| formula | case | theory | remark | result |
|---|---|---|---|---|
| gas-phase reaction Ta(OMe)5 + HF → TaF(OMe)4 + MeOH | - | CCSD(T)//PBE0-D3(BJ) | not checked against measurements; the reactants first form a complex; a lower saddle may have been missed; the barrier from the reactants' complex may be much higher | enthalpy of activation at 298 K (one step, relative to separated reactants) -32.8 kJ/mol |
| homogeneous gas reaction MoCl5 + CH3 → MoCl4 + CH3Cl (abstraction route) | - | CCSD(T)//ωB97X-D3(BJ) | the same calculation in ωB97M-V missed its lab check on activation energies; its basis overbinds saddles with such heavy atoms, so the barrier is probably too low | 298 K activation enthalpy for the triplet channel measured from the separated-reactant asymptote 2.2 kJ/mol |
| TiI4 + HCl → TiClI3 + HI (gas-phase protonolysis) | - | PBE0-D3(BJ)//ωB97X-D3(BJ) | the same calculation in ωB97M-V missed its lab check on activation energies | ΔH‡(298 K) relative to separated reactants on the singlet surface 41.3 kJ/mol |
| the gas-phase reaction Fe(acac)3 + NH3 → Fe(NH2)(acac)2 + Hacac | acac: acetylacetonato | PBE0-D3(BJ) | not checked against measurements; the saddle lies below the separated products; a ground state's spin is unsure; a lower saddle may have been missed; the barrier from the reactants' complex may be much higher | enthalpy of activation at 298 K (one step, relative to separated reactants) 64.3 kJ/mol; activation entropy at 298 K and 1 bar for a single step, relative to separated reactants -150 J/(mol K) |
| gas-phase reaction AlH2(CH2CHCH2) → AlH + CH3CHCH2 | - | CCSD(T)//PBE0-D3(BJ) | the same calculation in ωB97M-V missed its lab check on main-group barriers | Eyring activation enthalpy at 298 K (single step) 123.1 kJ/mol |
| the gas-phase reaction V(NEtMe)4 + H2O → V(NEtMe)3(OH) + HNEtMe | - | PBE0-D3(BJ) | not checked against measurements; the barrier from the reactants' complex may be much higher | enthalpy of activation at 298 K (one step, relative to separated reactants) 12.0 kJ/mol; activation entropy at 298 K and 1 bar for a single step, relative to separated reactants -189 J/(mol K) |
| gas-phase formation of SiF3CH2CH3 and Zn(C2H5)F from SiF4 and Zn(C2H5)2 via ligand exchange | - | r2SCAN-D4//ωB97X-D3(BJ) | not checked against measurements | ΔH‡(298 K) relative to separated reactants on the singlet surface 69.4 kJ/mol |
| gas-phase reaction Rh(Me-amd)(CO) + NH3 → RhH(Me-amd)(NH2)(CO) | Me-amd: N,N'-dimethylacetamidinate | PW6B95-D3(BJ)//ωB97X-D3(BJ) | the same calculation in ωB97M-V missed its lab check on activation energies | ΔH‡(298 K) relative to separated reactants on the singlet surface 12.3 kJ/mol |
| gas-phase reaction HfCl3(NHEt) → HfCl3(NH2) + C2H4 | - | CCSD(T)//PBE0-D3(BJ) | not checked against measurements | one-step enthalpy of the transition state relative to the reactants at 298 K 309.6 kJ/mol |
| gas-phase reaction Be(NEtMe)2 → BeH(NEtMe) + MeN=CHMe | - | PBE0-D3(BJ) | not checked against measurements; the saddle lies below the separated products | one-step enthalpy of the transition state relative to the reactants at 298 K 155.5 kJ/mol; one-step activation entropy at 298 K and 1 bar -5 J/(mol K) |
| gas-phase reaction SnCl3(NEtMe) → SnCl3(NHMe) + C2H4 | - | PBE0-D3(BJ) | not checked against measurements | one-step enthalpy of the transition state relative to the reactants at 298 K 258.1 kJ/mol; one-step activation entropy at 298 K and 1 bar 5 J/(mol K) |
| gas-phase protolysis Ir(EtCp)(chd) + HCl → Ir(chd)Cl + EtCpH | EtCpH: 1-ethylcyclopentadiene, chd: 1,3-cyclohexadiene | ωB97M-V//ωB97X-D3(BJ) | this method missed its lab check on activation energies | ΔH‡(298 K) relative to separated reactants on the singlet surface 115.4 kJ/mol |
| gas-phase reaction Hf(OiPr)4 + HF → HfF(OiPr)3 + iPrOH | - | r2SCAN-D4//PBE0-D3(BJ) | not checked against measurements; the saddle lies below the separated products; the reactants first form a complex; the barrier from the reactants' complex may be much higher | enthalpy of activation at 298 K (one step, relative to separated reactants) -53.8 kJ/mol |
| gas-phase reaction Si(CH3)3(N(CH3)2) + SiH(NH2)3 → SiH(CH3)3 + Si(NH2)3(N(CH3)2) | second reactant: a molecular model of a hydride on nitride; surface modeled: silicon nitride | PW6B95-D3(BJ)//ωB97X-D3(BJ) | not checked against measurements | ΔH‡(298 K) relative to separated reactants on the singlet surface 90.9 kJ/mol |
| gas-phase reaction Ge(vinyl)4 → GeH(vinyl)3 + C2H2 | - | r2SCAN-D4//PBE0-D3(BJ) | not checked against measurements; a lower saddle may have been missed | one-step enthalpy of the transition state relative to the reactants at 298 K 334.5 kJ/mol |
| gas-phase reaction CoCp(CO) + HOSiH2OSiH2OH → CoH(OSiH2OSiH2OH)Cp(CO) | second reactant: a molecular model of a pair of neighbouring silanols; surface modeled: silica | PBE0-D3(BJ)//ωB97X-D3(BJ) | not checked against measurements; a proton relay through the neighboring OH wasn't searched, and can be far lower | 298 K activation enthalpy for the triplet channel measured from the separated-reactant asymptote 111.1 kJ/mol |